First-principles data

According to HSE06 hybrid DFT, Co substituting for Ti in 1T-TiSe2 [P-3m1] (1 in 9) has a density of states within about 0.4 eV of the Fermi level of 0.136 states/eV per atom.
According to DFT (PBEsol), a neutral vacancy on the carbon sublattice (V_C) (next to 1 Si and 3 Ti) in TiSi2NbC4 [P3m1, no. 156] (cell size N_atoms = 32) has a density of states within about 0.4 eV of the Fermi level of 0.303 states/eV per atom.
According to BEEF-vdW, a neutral platinum-on-silver antisite defect (Pt_Ag) (next to 4 Ag and 8 Pt) in Pt5Ag3 [Cmmm, no. 65] (cell size N_atoms = 32) has a density of states within about 0.4 eV of the Fermi level of 0.842 states/eV per atom.
According to r2SCAN+SOC, Y2Zn2Pb [P4/mbm, no. 127] has a density of states within about 0.4 eV of the Fermi level of 0.475 states/eV per atom.
At the DFT (PBEsol) level, a neutral vacancy on the oxygen sublattice (V_O) in BaSrCaFeO6 [F-43m, no. 216] (cell size N_atoms = 30) shows a density of states within about 0.4 eV of the Fermi level of 0.424 states/eV per atom, a spin polarisation near the Fermi level of -13.51 %, a net spin moment of the cell of 9.998 μB and a largest spin moment on one atom of 2.234 μB.
According to BEEF-vdW, substitutional antimony on the tellurium site (Sb_Te) in Pt2Se3Te [Pm, no. 6] (sublattice concentration 1/4) has a density of states within about 0.4 eV of the Fermi level of 0.285 states/eV per atom.
According to r2SCAN+rVV10, Ta4CuGa [I422] has a density of states within about 0.4 eV of the Fermi level of 0.642 states/eV per atom.
According to DFT (PBEsol), substitutional titanium on the indium site (Ti_In) in rock-salt InP [Fm-3m, no. 225] (sublattice concentration 1/16) has a density of states within about 0.4 eV of the Fermi level of 0.456 states/eV per atom.